Calculated properties

Be1 Hg1 Te2 in I-42d, temperature: 300, mass of: Hg, mass: 112.4 | Boltzmann equation in r²SCAN, with Hg's mass set to 112.4 | off-diagonal share of the phonon thermal conductivity at 300 K from r2SCAN Boltzmann transport with one atomic species assigned a different mass 4.19 % | 4-phonon to total scattering rate ratio τ_4ph⁻¹/τ_tot⁻¹ for heat-carrying modes with one element's mass rescaled (phonon BTE, r2SCAN, 300 K) 21.7 % | Λ50 at 300 K (phonon BTE, r2SCAN, mass of one element changed) 102.7 nm | lattice thermal conductivity along the a axis at 300 K from the Boltzmann transport equation in r2SCAN with the atomic mass of one element changed 2.62 W/m-K | κL along b at 300 K (r2SCAN, phonon BTE, modified mass for one element) 2.62 W/m-K | phonon thermal conductivity in the c direction at 300 K from the BTE with r2SCAN force constants and one element assigned a different mass 2.20 W/m-K
stannite CuZn2InS4 in I-42m, temperature: 300, mass of: S, mass: 79.0 | Boltzmann equation in r²SCAN, with S's mass set to 79 | off-diagonal share of the phonon thermal conductivity at 300 K from r2SCAN Boltzmann transport with one atomic species assigned a different mass 2.19 % | 4-phonon to total scattering rate ratio τ_4ph⁻¹/τ_tot⁻¹ for heat-carrying modes with one element's mass rescaled (phonon BTE, r2SCAN, 300 K) 12.5 % | Λ50 at 300 K (phonon BTE, r2SCAN, mass of one element changed) 114.1 nm | lattice thermal conductivity along the a axis at 300 K from the Boltzmann transport equation in r2SCAN with the atomic mass of one element changed 9.60 W/m-K | κL along b at 300 K (r2SCAN, phonon BTE, modified mass for one element) 9.60 W/m-K | phonon thermal conductivity in the c direction at 300 K from the BTE with r2SCAN force constants and one element assigned a different mass 9.40 W/m-K
CuAu-ordered silver indium sulfide, temperature: 300, mass of: Ag, mass: 63.5 | Boltzmann equation in r²SCAN, with Ag's mass set to 63.5 | off-diagonal share of the phonon thermal conductivity at 300 K from r2SCAN Boltzmann transport with one atomic species assigned a different mass 5.32 % | 4-phonon to total scattering rate ratio τ_4ph⁻¹/τ_tot⁻¹ for heat-carrying modes with one element's mass rescaled (phonon BTE, r2SCAN, 300 K) 45.3 % | Λ50 at 300 K (phonon BTE, r2SCAN, mass of one element changed) 10.2 nm | lattice thermal conductivity along the a axis at 300 K from the Boltzmann transport equation in r2SCAN with the atomic mass of one element changed 1.91 W/m-K | κL along b at 300 K (r2SCAN, phonon BTE, modified mass for one element) 1.91 W/m-K | phonon thermal conductivity in the c direction at 300 K from the BTE with r2SCAN force constants and one element assigned a different mass 1.22 W/m-K
In1 Se3 Si1 in P-31m, temperature: 300, mass of: Se, mass: 32.1 | Boltzmann equation in r²SCAN+rVV10, with Se's mass set to 32.1 | off-diagonal share of the phonon thermal conductivity at 300 K from r2SCAN Boltzmann transport with one atomic species assigned a different mass 3.39 % | 4-phonon to total scattering rate ratio τ_4ph⁻¹/τ_tot⁻¹ for heat-carrying modes with one element's mass rescaled (phonon BTE, r2SCAN, 300 K) 6.3 % | Λ50 at 300 K (phonon BTE, r2SCAN, mass of one element changed) 91.0 nm | lattice thermal conductivity along the a axis at 300 K from the Boltzmann transport equation in r2SCAN with the atomic mass of one element changed 4.90 W/m-K | κL along b at 300 K (r2SCAN, phonon BTE, modified mass for one element) 4.90 W/m-K | phonon thermal conductivity in the c direction at 300 K from the BTE with r2SCAN force constants and one element assigned a different mass 2.16 W/m-K
Al2 Hg1 Te4 in I-4, temperature: 300, mass of: Hg, mass: 65.0 | Boltzmann equation in r²SCAN, with Hg's mass set to 65 | off-diagonal share of the phonon thermal conductivity at 300 K from r2SCAN Boltzmann transport with one atomic species assigned a different mass 1.58 % | 4-phonon to total scattering rate ratio τ_4ph⁻¹/τ_tot⁻¹ for heat-carrying modes with one element's mass rescaled (phonon BTE, r2SCAN, 300 K) 13.1 % | Λ50 at 300 K (phonon BTE, r2SCAN, mass of one element changed) 77.5 nm | lattice thermal conductivity along the a axis at 300 K from the Boltzmann transport equation in r2SCAN with the atomic mass of one element changed 3.05 W/m-K | κL along b at 300 K (r2SCAN, phonon BTE, modified mass for one element) 3.05 W/m-K | phonon thermal conductivity in the c direction at 300 K from the BTE with r2SCAN force constants and one element assigned a different mass 3.26 W/m-K
scandium disilicate in P2_1/m, temperature: 300, grain: 20, mass of: Sc, mass: 88.9 | Boltzmann equation in r²SCAN, with Sc's mass set to 88.9 | off-diagonal share of the phonon thermal conductivity at 300 K from r2SCAN Boltzmann transport with one atomic species assigned a different mass 13.12 % | 4-phonon to total scattering rate ratio τ_4ph⁻¹/τ_tot⁻¹ for heat-carrying modes with one element's mass rescaled (phonon BTE, r2SCAN, 300 K) 7.1 % | Λ50 at 300 K (phonon BTE, r2SCAN, mass of one element changed) 29.7 nm | lattice thermal conductivity along the a axis at 300 K from the Boltzmann transport equation in r2SCAN with the atomic mass of one element changed 4.26 W/m-K | κL along b at 300 K (r2SCAN, phonon BTE, modified mass for one element) 4.08 W/m-K | phonon thermal conductivity in the c direction at 300 K from the BTE with r2SCAN force constants and one element assigned a different mass 3.83 W/m-K
Ge1 Na1 O5 Sb1 in C2/c, temperature: 300, mass of: Na, mass: 4.0 | Boltzmann equation in r²SCAN+rVV10, with Na's mass set to 4 | off-diagonal share of the phonon thermal conductivity at 300 K from r2SCAN Boltzmann transport with one atomic species assigned a different mass 7.20 % | 4-phonon to total scattering rate ratio τ_4ph⁻¹/τ_tot⁻¹ for heat-carrying modes with one element's mass rescaled (phonon BTE, r2SCAN, 300 K) 21.7 % | Λ50 at 300 K (phonon BTE, r2SCAN, mass of one element changed) 31.2 nm | lattice thermal conductivity along the a axis at 300 K from the Boltzmann transport equation in r2SCAN with the atomic mass of one element changed 5.19 W/m-K | κL along b at 300 K (r2SCAN, phonon BTE, modified mass for one element) 4.23 W/m-K | phonon thermal conductivity in the c direction at 300 K from the BTE with r2SCAN force constants and one element assigned a different mass 7.84 W/m-K
As2OSe2 in P-1, temperature: 300, mass of: Se, mass: 32.1 | Boltzmann equation in r²SCAN+rVV10, with Se's mass set to 32.1 | off-diagonal share of the phonon thermal conductivity at 300 K from r2SCAN Boltzmann transport with one atomic species assigned a different mass 10.00 % | 4-phonon to total scattering rate ratio τ_4ph⁻¹/τ_tot⁻¹ for heat-carrying modes with one element's mass rescaled (phonon BTE, r2SCAN, 300 K) 8.0 % | Λ50 at 300 K (phonon BTE, r2SCAN, mass of one element changed) 21.1 nm | lattice thermal conductivity along the a axis at 300 K from the Boltzmann transport equation in r2SCAN with the atomic mass of one element changed 1.33 W/m-K | κL along b at 300 K (r2SCAN, phonon BTE, modified mass for one element) 2.31 W/m-K | phonon thermal conductivity in the c direction at 300 K from the BTE with r2SCAN force constants and one element assigned a different mass 1.20 W/m-K